1. monoclinic NiSi31B16P16 [C2, no. 5]: r2SCAN ρ_calc 2.73 g cm⁻³, energy above the lowest-energy combination of other phases 85 meV atom⁻¹, cohesive energy (E_coh) 4.90 eV per atom
2. hexagonal antiperovskite Ba3SbN [P63/mmc]: r²SCAN+rVV10 modulus of rigidity 16 GPa, Young modulus 42 GPa